[r2SCAN] Ba4SrAl6 (P-6m2): worst-axis ρ_0λ = 30.9 ×10⁻¹⁶ Ω m²
[r2SCAN] Ta3Mo (Pmma): N_5d(E_F) of Ta in states/(eV·Ta atom) = 0.77, N_4d(E_F) of Mo in states/(eV·Mo atom) = 0.59
[r2SCAN] SrGaAl (P-6m2): K_0 = 46 GPa
[r2SCAN] Pa2Am4O11 (C2): m_e* (19° from a*) = 4.4 m₀, electron effective mass along the b axis = 7.5 m₀, effective electron mass at 19° to the c direction = 12 m₀
[r2SCAN+U] U2PuO6 (Immm): m(U) = 1.64 Bohr magnetons, m(Pu) = 3.83 Bohr magnetons
[r2SCAN] Sc3Mn3Ge2Si (P-62m): calculated VBM–CBM gap = 0.00 eV
[r2SCAN] Ti2NiSi2 (C2/m): occupation n_3d per Ti atom = 3.0, DOS-weighted average of E − E_F over occupied Ti 3d states = -1.90 eV, occupation n_3d per Ni atom = 8.9, DOS-weighted average of E − E_F over occupied Ni 3d states = -2.74 eV, occupation n_3p per Si atom = 3.2, DOS-weighted average of E − E_F over occupied Si 3p states = -3.83 eV
[r2SCAN+rVV10] YHgTe2 (P-1): average volume of yttrium atoms by Bader partitioning = 16.4 Å³, average volume of mercury atoms by Bader partitioning = 31.4 Å³, average volume of tellurium atoms by Bader partitioning = 43.3 Å³
[r2SCAN] Ta5Fe6Al (Immm): D(E_F) with spin-orbit interaction = 0.60 per eV per atom, E_coh (SOC) = 5.85 eV atom⁻¹
[r2SCAN] Ni8Ir (I4/mmm) (remark: metallic, and in good metals electrons carry most of the heat): PBEsol Wiedemann-Franz electronic thermal conductivity κ_el at 300 K = 130 W/m·K, K/G = 2.08, longitudinal wave velocity = 5.85 km s⁻¹, sound velocity v_T (shear mode) = 3.17 km s⁻¹, average sound velocity = 3.53 km s⁻¹, Θ_D = 473 K, glass limit of κ_lat = 1.4 W/m·K
[r2SCAN shifted to the HSE06 gap with spin–orbit coupling] LiBaBiS3 (P2_1/m): principal refractive index at 589 nm (28° from a) = 3.02, refractive index at 589 nm at 43° to the c axis = 3.22, refractive index along the b axis at 589 nm = 3.32
[r2SCAN+rVV10] NaCu3ZrTe4 (P-43m): ΔH_f = -0.48 eV atom⁻¹
[r2SCAN+rVV10] BiTiO3Cl (C2/m): shortest Ti–O distance = 1.87 Å, shortest Bi–O distance = 2.17 Å, shortest Bi–Cl distance = 2.94 Å
[r2SCAN+rVV10] Cs2Na2P2S6 (C2/m): m_e* (DOS) = 0.72 m₀, N_c at 300 K = 1.5e+19 cm⁻³, spacing of the two lowest CBs = 0.56 eV, effective mass of holes = 1.6 m₀, m_h* (DOS) = 2.3 m₀, N_v at 300 K = 8.8e+19 cm⁻³
[r2SCAN] LaIn2Sn2 (Cmcm), Sn-119 Moessbauer spectrometry: mean IS (vs. CaSnO3 or SnO2) = 2.46 mm/s
[r2SCAN] Nd2MgCu2 (P4/mbm) (remark: metallic, and in good metals electrons carry most of the heat): K/G = 3.41, longitudinal wave velocity = 3.61 km s⁻¹, sound velocity v_T (shear mode) = 1.66 km s⁻¹, average sound velocity = 1.87 km s⁻¹, Θ_D = 194 K, glass limit of κ_lat = 0.47 W/m·K